P on O's site in bixbyite In2O3 (Ia-3) was studied in r²SCAN, where its d_min(P–O), q = +5 equals 1.58 Å, its off-center distance of the P dopant, charge state +5 equals 1.50 Å, its d_min(P–O), q = +3 equals 1.63 Å, its off-center distance of the P dopant, charge state +3 equals 1.78 Å, its d_min(P–O), q = +1 equals 1.72 Å and its off-center distance of the P dopant, charge state +1 equals 0.96 Å.
A P(Si) center in zircon-type HfSiO4 was studied in r²SCAN, where its d_min(P–O), q = -1 equals 1.56 Å and its off-center distance of the P dopant, charge state -1 equals 1.08 Å.
Within HSE06, P on O's site in ZrO2 (P42/nmc) is found to have a d_min(P–O), q = +7 of 1.66 Å, an off-center distance of the P dopant, charge state +7 of 1.66 Å, a d_min(P–O), q = +1 of 1.72 Å, an off-center distance of the P dopant, charge state +1 of 0.31 Å, a d_min(P–Zr), q = -1 of 2.40 Å and an off-center distance of the P dopant, charge state -1 of 0.28 Å.